Crystal & Space group & System & Theory & Result \\
\hline
SiC & I2$_1$2$_1$2$_1$ & (001) biaxial strain, ε = +1% & vdW-DF3-opt2 & strain energy E$_s$ 1.955 meV atom⁻¹; average in-plane stress (tensile positive) 2.942 GPa \\
AgSn & Cmcm & - & HISS & V/N 22.1 Å3/atom \\